At the r²SCAN level, ZnCoF6 (Fm-3m) shows a net moment of 0.00 μB per atom.
According to r²SCAN+U, nickel indium oxide (NiIn2O5) (Pnma) has a net moment of 0.00 μB per atom.
At the r²SCAN level, titanium tantalum iron germanide (TiTaFe4Ge2) (P4/mmm) shows a net moment of 0.00 μB per atom.
According to r²SCAN+rVV10, ordered Hg0.6Cd0.4Te (R3m) has a net moment of 0.00 μB per atom.
According to r²SCAN, Ti2GeWN6 (Pc) has a net moment of 0.00 μB per atom.
According to r²SCAN, intermetallic LaAu3Zn5 (P63/m) has a net moment of 0.00 μB per atom.
According to r²SCANh, W2O5I2 (C2/m) has a net moment of 0.00 μB per atom.
At the HSE06 level, MnFeF5 (C2/c) shows a net moment of 0.00 μB per atom.
At the r²SCAN+rVV10 level, copper indium aluminum telluride (CuInAlTe4) (P4/nmm) shows a net moment of 0.00 μB per atom.
According to r²SCAN, intermetallic Ni3Cu (I4/mmm) has a net moment of 0.48 μB per atom.
According to r²SCAN+rVV10, Y4As2Se3 (Cc) has a net moment of 0.00 μB per atom.
According to r²SCAN, ruthenium iridium oxide (RuIrO3) (R32) has a net moment of 0.00 μB per atom.